Simulation summary

Within DD-RSH-CAM, barium incorporated on the magnesium sublattice in magnesium oxide (MgO) is found to have a closest barium–oxygen distance, charge state 0 of 2.37 angstrom and an off-centre displacement of the Ba atom at charge 0 of 0.00 angstrom.

Barium incorporated on the gallium sublattice in zinc indium gallium oxide (ZnInGaO4) (space group R3m, No. 160) was studied in DFT-HSE06, where its closest barium–oxygen distance, charge state 0 equals 2.31 angstrom, its off-centre displacement of the Ba atom at charge 0 equals 0.10 angstrom, its closest barium–oxygen distance, charge state -1 equals 2.35 angstrom and its off-centre displacement of the Ba atom at charge -1 equals 0.36 angstrom.